Relaxed structures from a DFT study of RhCl(PF3)2 adsorbed on Rh(111) precovered with 11.4 Al per nm²

They can include metastable forms and reference structures, such as a clean host or a free molecule. Learned potentials proposed many of the starting structures, and made any amorphous part.

A slab (Al18ClF6P2Rh101), relaxed in rev-vdW-DF2 with the first 50 atoms held:
128
Lattice="13.4753 0 0 -6.7377 11.67 0 0 0 27.5" pbc="T T F"
Rh 0 1.556 6
Rh 2.695 1.556 6
Rh 5.39 1.556 6
Rh 8.085 1.556 6
Rh 10.78 1.556 6
Rh -1.347 3.89 6
Rh 1.348 3.89 6
Rh 4.043 3.89 6
Rh 6.738 3.89 6
Rh 9.433 3.89 6
Rh -2.695 6.224 6
Rh 0 6.224 6
Rh 2.695 6.224 6
Rh 5.39 6.224 6
Rh 8.085 6.224 6
Rh -4.043 8.558 6
Rh -1.347 8.558 6
Rh 1.348 8.558 6
Rh 4.043 8.558 6
Rh 6.738 8.558 6
Rh -5.39 10.892 6
Rh -2.695 10.892 6
Rh 0 10.892 6
Rh 2.695 10.892 6
Rh 5.39 10.892 6
Rh 1.348 0.778 8.2
Rh 4.043 0.778 8.2
Rh 6.738 0.778 8.2
Rh 9.433 0.778 8.2
Rh 12.128 0.778 8.2
Rh 0 3.112 8.2
Rh 2.695 3.112 8.2
Rh 5.39 3.112 8.2
Rh 8.085 3.112 8.2
Rh 10.78 3.112 8.2
Rh -1.347 5.446 8.2
Rh 1.348 5.446 8.2
Rh 4.043 5.446 8.2
Rh 6.738 5.446 8.2
Rh 9.433 5.446 8.2
Rh -2.695 7.78 8.2
Rh 0 7.78 8.2
Rh 2.695 7.78 8.2
Rh 5.39 7.78 8.2
Rh 8.085 7.78 8.2
Rh -4.043 10.114 8.2
Rh -1.347 10.114 8.2
Rh 1.348 10.114 8.2
Rh 4.043 10.114 8.2
Rh 6.738 10.114 8.2
Rh -5.383 9.339 10.349
Rh 5.392 9.336 10.348
Rh 2.692 0 10.355
Rh 5.391 0.001 10.37
Rh 8.088 0 10.367
Rh 10.791 0.003 10.366
Rh 1.345 2.33 10.399
Rh 4.043 2.341 10.357
Rh 6.737 2.33 10.376
Rh 9.434 2.332 10.361
Rh 12.122 2.341 10.395
Rh -2.695 4.668 10.359
Rh 0.003 4.663 10.352
Rh 2.705 4.662 10.37
Rh 5.389 4.668 10.37
Rh 8.075 4.673 10.354
Rh -4.04 7.001 10.368
Rh -1.344 7.002 10.365
Rh 1.339 7.004 10.351
Rh 4.048 7 10.37
Rh 6.744 7.003 10.351
Rh -2.692 9.34 10.375
Rh 0.002 9.334 10.371
Rh 2.688 9.347 10.355
Rh 6.734 11.666 10.373
Rh 9.421 3.898 12.541
Rh 6.717 8.548 12.549
Rh 2.701 1.564 12.601
Rh 5.356 1.583 12.614
Rh 8.081 1.579 12.598
Rh -1.357 3.912 12.636
Rh 1.343 3.894 12.607
Rh 6.715 3.913 12.625
Rh -2.706 6.213 12.594
Rh 0.006 6.19 12.601
Rh 2.699 6.211 12.564
Rh 5.395 6.236 12.628
Rh 8.063 6.226 12.619
Rh 1.367 8.549 12.624
Rh -4.072 8.561 12.643
Rh -1.352 8.552 12.628
Rh 4.054 8.56 12.564
Rh -5.401 10.901 12.594
Rh -2.725 10.91 12.602
Rh -0.001 10.901 12.616
Rh 2.724 10.909 12.621
Rh 5.383 10.871 12.578
Rh -0.03 1.534 12.703
Rh 10.745 1.576 12.669
Rh 4.041 3.901 12.661
Al 10.623 3.26 14.549
Al 5.273 0.081 14.572
Al 8.228 0.109 14.571
Al 1.492 0.643 14.588
Al 11.892 0.565 14.562
Al 6.654 2.391 14.583
Al 2.788 3.077 14.636
Al -0.004 3.244 14.598
Al 8.096 4.638 14.572
Al 4.049 5.537 14.585
Al -1.34 6.799 14.578
Al 1.431 6.821 14.557
Al 9.406 6.95 14.611
Al 5.428 7.931 14.575
Al 0.047 9.327 14.61
Al -2.766 9.398 14.609
Al 2.91 9.365 14.573
Al 7.815 9.429 14.562
Rh 1.342 2.273 16.48
Cl 11.726 0.006 16.638
F 4.074 0.677 17.425
F 1.271 5.439 17.474
P 2.54 0.945 17.782
P 0.752 3.965 17.787
F -0.781 4.335 17.978
F -4.611 11.102 18.019
F 2.776 1.325 19.3
F 1.145 3.958 19.32

A slab (Al18ClF6P2Rh101), relaxed in rev-vdW-DF2 with the first 50 atoms held:
128
Lattice="13.4753 0 0 -6.7377 11.67 0 0 0 27.5" pbc="T T F"
Rh 0 1.556 6
Rh 2.695 1.556 6
Rh 5.39 1.556 6
Rh 8.085 1.556 6
Rh 10.78 1.556 6
Rh -1.347 3.89 6
Rh 1.348 3.89 6
Rh 4.043 3.89 6
Rh 6.738 3.89 6
Rh 9.433 3.89 6
Rh -2.695 6.224 6
Rh 0 6.224 6
Rh 2.695 6.224 6
Rh 5.39 6.224 6
Rh 8.085 6.224 6
Rh -4.043 8.558 6
Rh -1.347 8.558 6
Rh 1.348 8.558 6
Rh 4.043 8.558 6
Rh 6.738 8.558 6
Rh -5.39 10.892 6
Rh -2.695 10.892 6
Rh 0 10.892 6
Rh 2.695 10.892 6
Rh 5.39 10.892 6
Rh 1.348 0.778 8.2
Rh 4.043 0.778 8.2
Rh 6.738 0.778 8.2
Rh 9.433 0.778 8.2
Rh 12.128 0.778 8.2
Rh 0 3.112 8.2
Rh 2.695 3.112 8.2
Rh 5.39 3.112 8.2
Rh 8.085 3.112 8.2
Rh 10.78 3.112 8.2
Rh -1.347 5.446 8.2
Rh 1.348 5.446 8.2
Rh 4.043 5.446 8.2
Rh 6.738 5.446 8.2
Rh 9.433 5.446 8.2
Rh -2.695 7.78 8.2
Rh 0 7.78 8.2
Rh 2.695 7.78 8.2
Rh 5.39 7.78 8.2
Rh 8.085 7.78 8.2
Rh -4.043 10.114 8.2
Rh -1.347 10.114 8.2
Rh 1.348 10.114 8.2
Rh 4.043 10.114 8.2
Rh 6.738 10.114 8.2
Rh 2.698 0.003 10.346
Rh 5.39 4.665 10.349
Rh -2.687 9.333 10.349
Rh 5.402 0.008 10.371
Rh 1.352 2.34 10.353
Rh 4.057 2.329 10.35
Rh 6.737 2.34 10.38
Rh 9.428 2.328 10.373
Rh 12.118 2.334 10.397
Rh -0.003 4.658 10.374
Rh 2.698 4.671 10.371
Rh 8.071 4.67 10.361
Rh 10.773 4.672 10.354
Rh -1.36 7.006 10.362
Rh 1.344 7.002 10.352
Rh 4.053 6.996 10.37
Rh 6.743 6.998 10.372
Rh 9.433 6.99 10.368
Rh 0.002 9.34 10.379
Rh 2.688 9.341 10.352
Rh 5.399 9.335 10.364
Rh 8.082 9.337 10.355
Rh 1.348 11.655 10.365
Rh 4.037 11.667 10.378
Rh 6.734 11.668 10.377
Rh 2.684 1.569 12.547
Rh 9.423 3.912 12.528
Rh -4.048 8.585 12.538
Rh -2.703 10.894 12.545
Rh 8.083 1.542 12.562
Rh 0.017 1.575 12.631
Rh -1.383 3.901 12.638
Rh 1.335 3.907 12.637
Rh 4.046 3.905 12.559
Rh 6.73 3.923 12.63
Rh -0.001 6.217 12.561
Rh 2.691 6.222 12.612
Rh 5.393 6.222 12.634
Rh 1.353 8.535 12.597
Rh 4.058 8.548 12.552
Rh -1.354 8.559 12.625
Rh 6.729 8.557 12.623
Rh 2.704 10.867 12.65
Rh 5.397 10.893 12.608
Rh 10.757 1.541 12.74
Rh 5.372 1.571 12.721
Rh -2.711 6.22 12.652
Rh 8.069 6.255 12.656
Rh -5.373 10.892 12.659
Rh 0.001 10.899 12.654
Al 6.883 2.369 14.546
Al 2.811 9.199 14.523
Al 9.177 0.662 14.576
Al 12.175 0.733 14.616
Al 1.547 0.849 14.619
Al 3.795 2.492 14.567
Al -0.043 3.248 14.618
Al 10.576 3.246 14.591
Al 8.133 4.747 14.581
Al 4.056 5.322 14.581
Al 1.299 5.659 14.589
Al -1.289 6.886 14.556
Al -4.089 7.216 14.559
Al 5.316 7.765 14.588
Al 0.053 9.294 14.591
Al -3.786 9.972 14.584
Al 6.756 10.051 14.631
Al -1.487 11.567 14.593
Rh 8.625 3.084 16.364
Cl 9.184 0.414 16.773
F -2.386 5.203 17.213
F 5.727 4.318 17.379
P 6.849 3.232 17.679
P 10.198 3.959 17.657
F 5.885 1.993 17.916
F 11.376 3.039 18.183
F 9.769 4.559 19.056
F 7.056 3.603 19.202

A slab (Al18ClF6P2Rh101), relaxed in rev-vdW-DF2 with the first 50 atoms held:
128
Lattice="13.4753 0 0 -6.7377 11.67 0 0 0 27.5" pbc="T T F"
Rh 0 1.556 6
Rh 2.695 1.556 6
Rh 5.39 1.556 6
Rh 8.085 1.556 6
Rh 10.78 1.556 6
Rh -1.347 3.89 6
Rh 1.348 3.89 6
Rh 4.043 3.89 6
Rh 6.738 3.89 6
Rh 9.433 3.89 6
Rh -2.695 6.224 6
Rh 0 6.224 6
Rh 2.695 6.224 6
Rh 5.39 6.224 6
Rh 8.085 6.224 6
Rh -4.043 8.558 6
Rh -1.347 8.558 6
Rh 1.348 8.558 6
Rh 4.043 8.558 6
Rh 6.738 8.558 6
Rh -5.39 10.892 6
Rh -2.695 10.892 6
Rh 0 10.892 6
Rh 2.695 10.892 6
Rh 5.39 10.892 6
Rh 1.348 0.778 8.2
Rh 4.043 0.778 8.2
Rh 6.738 0.778 8.2
Rh 9.433 0.778 8.2
Rh 12.128 0.778 8.2
Rh 0 3.112 8.2
Rh 2.695 3.112 8.2
Rh 5.39 3.112 8.2
Rh 8.085 3.112 8.2
Rh 10.78 3.112 8.2
Rh -1.347 5.446 8.2
Rh 1.348 5.446 8.2
Rh 4.043 5.446 8.2
Rh 6.738 5.446 8.2
Rh 9.433 5.446 8.2
Rh -2.695 7.78 8.2
Rh 0 7.78 8.2
Rh 2.695 7.78 8.2
Rh 5.39 7.78 8.2
Rh 8.085 7.78 8.2
Rh -4.043 10.114 8.2
Rh -1.347 10.114 8.2
Rh 1.348 10.114 8.2
Rh 4.043 10.114 8.2
Rh 6.738 10.114 8.2
Rh 6.734 6.997 10.347
Rh 2.685 9.335 10.348
Rh -0.001 0.006 10.39
Rh 2.694 0.003 10.352
Rh 5.395 0.002 10.359
Rh 10.781 0.01 10.374
Rh 1.345 2.342 10.378
Rh 4.051 2.339 10.356
Rh 6.729 2.336 10.365
Rh 9.428 2.337 10.367
Rh 12.124 2.33 10.364
Rh -0.001 4.661 10.373
Rh 2.692 4.676 10.369
Rh 5.392 4.655 10.356
Rh 8.093 4.662 10.376
Rh 10.767 4.685 10.371
Rh -1.344 7.001 10.379
Rh 1.361 7.006 10.356
Rh 4.046 7 10.353
Rh 9.432 6.991 10.35
Rh -2.678 9.326 10.362
Rh 0.002 9.333 10.393
Rh 5.394 9.327 10.363
Rh 8.085 9.333 10.362
Rh 1.344 11.668 10.361
Rh -1.379 3.884 12.542
Rh -4.051 8.575 12.542
Rh -2.712 10.887 12.55
Rh 2.673 1.559 12.555
Rh 8.086 1.555 12.56
Rh 4.014 3.908 12.597
Rh 9.429 3.877 12.649
Rh 0.029 6.222 12.553
Rh 2.715 6.237 12.573
Rh 5.387 6.242 12.563
Rh 8.058 6.234 12.567
Rh 6.726 8.543 12.633
Rh 4.047 8.557 12.578
Rh -0.009 10.904 12.623
Rh 2.693 10.899 12.581
Rh 5.396 10.883 12.584
Rh -0.02 1.576 12.717
Rh 5.363 1.553 12.665
Rh 10.752 1.559 12.667
Rh 1.357 3.904 12.693
Rh 6.719 3.896 12.665
Rh -2.716 6.23 12.688
Rh 1.372 8.548 12.652
Rh -1.353 8.557 12.688
Rh -5.383 10.884 12.667
Al 1.443 5.621 14.541
Al 9.197 7.207 14.535
Al 11.99 0.637 14.607
Al 9.224 0.696 14.58
Al 1.495 0.836 14.622
Al 6.835 2.234 14.599
Al 3.791 2.438 14.582
Al -0.114 3.31 14.574
Al 10.837 4.519 14.634
Al 8.079 4.745 14.595
Al 5.189 4.836 14.583
Al -1.201 6.864 14.562
Al 5.235 7.673 14.58
Al 0.088 9.373 14.6
Al 2.862 9.392 14.555
Al -3.806 9.962 14.586
Al 6.704 10.014 14.621
Al -1.492 11.572 14.591
Rh -0.847 5.005 16.369
Cl 1.913 5.841 16.666
F 11.629 2.057 17.502
F -3.049 7.277 17.488
P -0.821 3.253 17.724
P -1.637 6.583 17.724
F 0.487 2.377 17.921
F -0.795 7.904 17.967
F -1.876 6.224 19.245
F -1.133 3.471 19.259

A slab (Al18ClF6P2Rh101), relaxed in rev-vdW-DF2 with the first 50 atoms held:
128
Lattice="13.4753 0 0 -6.7377 11.67 0 0 0 27.5" pbc="T T F"
Rh 0 1.556 6
Rh 2.695 1.556 6
Rh 5.39 1.556 6
Rh 8.085 1.556 6
Rh 10.78 1.556 6
Rh -1.347 3.89 6
Rh 1.348 3.89 6
Rh 4.043 3.89 6
Rh 6.738 3.89 6
Rh 9.433 3.89 6
Rh -2.695 6.224 6
Rh 0 6.224 6
Rh 2.695 6.224 6
Rh 5.39 6.224 6
Rh 8.085 6.224 6
Rh -4.043 8.558 6
Rh -1.347 8.558 6
Rh 1.348 8.558 6
Rh 4.043 8.558 6
Rh 6.738 8.558 6
Rh -5.39 10.892 6
Rh -2.695 10.892 6
Rh 0 10.892 6
Rh 2.695 10.892 6
Rh 5.39 10.892 6
Rh 1.348 0.778 8.2
Rh 4.043 0.778 8.2
Rh 6.738 0.778 8.2
Rh 9.433 0.778 8.2
Rh 12.128 0.778 8.2
Rh 0 3.112 8.2
Rh 2.695 3.112 8.2
Rh 5.39 3.112 8.2
Rh 8.085 3.112 8.2
Rh 10.78 3.112 8.2
Rh -1.347 5.446 8.2
Rh 1.348 5.446 8.2
Rh 4.043 5.446 8.2
Rh 6.738 5.446 8.2
Rh 9.433 5.446 8.2
Rh -2.695 7.78 8.2
Rh 0 7.78 8.2
Rh 2.695 7.78 8.2
Rh 5.39 7.78 8.2
Rh 8.085 7.78 8.2
Rh -4.043 10.114 8.2
Rh -1.347 10.114 8.2
Rh 1.348 10.114 8.2
Rh 4.043 10.114 8.2
Rh 6.738 10.114 8.2
Rh 5.396 0.004 10.347
Rh 4.048 2.326 10.333
Rh 0.004 0.001 10.37
Rh 8.084 0 10.378
Rh 10.771 0.005 10.368
Rh 1.337 2.329 10.372
Rh 6.741 2.331 10.378
Rh 9.434 2.328 10.366
Rh 12.123 2.336 10.382
Rh 0.008 4.667 10.358
Rh 2.697 4.677 10.373
Rh 5.393 4.665 10.361
Rh 8.075 4.675 10.358
Rh 10.775 4.671 10.351
Rh -1.354 7.008 10.357
Rh 1.35 7.005 10.364
Rh 4.049 6.994 10.364
Rh 6.736 6.997 10.367
Rh 9.432 6.991 10.361
Rh -2.692 9.329 10.355
Rh 0.009 9.327 10.381
Rh 5.399 9.341 10.375
Rh 8.08 9.336 10.368
Rh 2.692 9.354 10.373
Rh -4.049 11.664 10.364
Rh 2.682 1.56 12.549
Rh 4.037 3.887 12.536
Rh 9.424 3.904 12.542
Rh 4.064 8.542 12.535
Rh -2.708 10.882 12.542
Rh 8.08 1.575 12.605
Rh -1.358 3.906 12.596
Rh 1.329 3.904 12.633
Rh 6.726 3.908 12.633
Rh -2.704 6.22 12.616
Rh 0.011 6.227 12.562
Rh 5.388 6.212 12.643
Rh 8.065 6.241 12.64
Rh -1.358 8.545 12.631
Rh 1.379 8.543 12.631
Rh 6.734 8.539 12.636
Rh -4.054 8.564 12.562
Rh -0.027 10.88 12.617
Rh 5.403 10.917 12.564
Rh 0.004 1.566 12.66
Rh 5.359 1.565 12.652
Rh 10.77 1.605 12.657
Rh 2.7 6.223 12.658
Rh -5.384 10.89 12.733
Rh 2.717 10.912 12.716
Al 10.656 3.274 14.544
Al 8.035 0.048 14.589
Al 11.013 0.116 14.561
Al 1.489 0.899 14.615
Al 6.714 2.4 14.613
Al 3.799 2.474 14.567
Al -0.068 3.166 14.616
Al 8.153 4.687 14.573
Al 4.094 5.228 14.577
Al 1.282 5.575 14.58
Al -1.305 6.81 14.569
Al -4.066 7.129 14.566
Al 5.333 7.7 14.599
Al 0.029 9.216 14.592
Al 2.885 9.212 14.574
Al -3.787 9.958 14.584
Al 6.577 10.087 14.562
Al -1.541 11.606 14.596
Rh 4.832 9.379 16.364
Cl 11.009 0.381 16.759
F 2.357 7.272 17.216
F 7.738 8.167 17.382
P 3.243 8.523 17.653
P 6.599 9.233 17.69
F -5.932 10.482 17.946
F 2.06 9.449 18.154
F 3.658 7.942 19.065
F 6.389 8.839 19.206

A slab (Al18Rh100), relaxed in rev-vdW-DF2 with the first 50 atoms held:
118
Lattice="13.4753 0 0 -6.7377 11.67 0 0 0 27.5" pbc="T T F"
Rh 0 1.556 6
Rh 2.695 1.556 6
Rh 5.39 1.556 6
Rh 8.085 1.556 6
Rh 10.78 1.556 6
Rh -1.347 3.89 6
Rh 1.348 3.89 6
Rh 4.043 3.89 6
Rh 6.738 3.89 6
Rh 9.433 3.89 6
Rh -2.695 6.224 6
Rh 0 6.224 6
Rh 2.695 6.224 6
Rh 5.39 6.224 6
Rh 8.085 6.224 6
Rh -4.043 8.558 6
Rh -1.347 8.558 6
Rh 1.348 8.558 6
Rh 4.043 8.558 6
Rh 6.738 8.558 6
Rh -5.39 10.892 6
Rh -2.695 10.892 6
Rh 0 10.892 6
Rh 2.695 10.892 6
Rh 5.39 10.892 6
Rh 1.348 0.778 8.2
Rh 4.043 0.778 8.2
Rh 6.738 0.778 8.2
Rh 9.433 0.778 8.2
Rh 12.128 0.778 8.2
Rh 0 3.112 8.2
Rh 2.695 3.112 8.2
Rh 5.39 3.112 8.2
Rh 8.085 3.112 8.2
Rh 10.78 3.112 8.2
Rh -1.347 5.446 8.2
Rh 1.348 5.446 8.2
Rh 4.043 5.446 8.2
Rh 6.738 5.446 8.2
Rh 9.433 5.446 8.2
Rh -2.695 7.78 8.2
Rh 0 7.78 8.2
Rh 2.695 7.78 8.2
Rh 5.39 7.78 8.2
Rh 8.085 7.78 8.2
Rh -4.043 10.114 8.2
Rh -1.347 10.114 8.2
Rh 1.348 10.114 8.2
Rh 4.043 10.114 8.2
Rh 6.738 10.114 8.2
Rh 4.049 2.332 10.342
Rh 4.039 11.668 10.344
Rh 0.005 0.001 10.368
Rh 2.697 -0.001 10.358
Rh 5.398 0.003 10.362
Rh -1.346 2.34 10.37
Rh 1.344 2.332 10.368
Rh 6.738 2.333 10.379
Rh 9.427 2.331 10.354
Rh 0.004 4.664 10.366
Rh 2.696 4.673 10.372
Rh 5.395 4.664 10.359
Rh 8.079 4.672 10.365
Rh 10.776 4.671 10.36
Rh -1.355 7.007 10.357
Rh 1.348 7.001 10.354
Rh 4.052 6.999 10.373
Rh 6.74 7.001 10.37
Rh 9.433 6.992 10.364
Rh -2.69 9.331 10.356
Rh 0.002 9.333 10.373
Rh 2.69 9.342 10.353
Rh 5.4 9.334 10.368
Rh 8.083 9.337 10.367
Rh 1.348 11.667 10.376
Rh 0.006 1.565 12.639
Rh 2.684 1.561 12.559
Rh 8.087 1.564 12.598
Rh 10.772 1.571 12.571
Rh -1.372 3.89 12.626
Rh 1.327 3.902 12.643
Rh 4.041 3.903 12.557
Rh 6.729 3.911 12.64
Rh 9.436 3.891 12.567
Rh -2.71 6.218 12.618
Rh 0.004 6.22 12.563
Rh 2.69 6.223 12.632
Rh 5.39 6.225 12.626
Rh 8.066 6.239 12.64
Rh -1.36 8.544 12.631
Rh 1.36 8.54 12.588
Rh -4.054 8.568 12.562
Rh 4.053 8.551 12.568
Rh 6.732 8.559 12.646
Rh -2.709 10.883 12.553
Rh 5.4 10.905 12.561
Rh 5.363 1.569 12.664
Rh -5.386 10.895 12.697
Rh -0.012 10.883 12.65
Rh 2.725 10.894 12.66
Al 8.16 0.056 14.609
Al 11.037 0.162 14.571
Al 1.469 0.891 14.615
Al 6.748 2.382 14.61
Al 3.799 2.494 14.568
Al 10.628 3.079 14.564
Al -0.07 3.156 14.62
Al 8.169 4.683 14.575
Al 4.082 5.309 14.588
Al 1.287 5.59 14.585
Al -1.314 6.806 14.566
Al -4.085 7.142 14.574
Al 5.334 7.754 14.595
Al 2.783 9.138 14.567
Al 0.026 9.206 14.596
Al -3.82 9.964 14.59
Al 6.608 10.168 14.614
Al -1.521 11.6 14.598
